At the MACE-MPA-0 (machine-learned potential) level, ZrOSe [F-43m, No. 216] shows a volume of 18.4 Å³/atom.